Compound  Space group  Functional  Remark  Result
Ag4PbMg7Ga4Se16  P1  HSEsol  -  mean atomic volume 25.6 Å3/atom
(331)-oriented Be<sub>3</sub>ZnSe<sub>4</sub> surface  P-43m, cubic  r2SCAN  -  surface energy per unit area 0.70 J m⁻²
TaWSi3P  Amm2  r2SCAN  -  mean atomic volume 13.8 Å3/atom
SnGdI<sub>8</sub>O<sub>23</sub>F  P1, triclinic  r²SCAN+rVV10  the magnetic order is undecided  maximum magnetic moment on an individual atom 6.84 μ_B; magnetic polarization J 0.15 T; energy of the lowest non-ferromagnetic order relative to the ferromagnetic state 0.0 meV per magnetic atom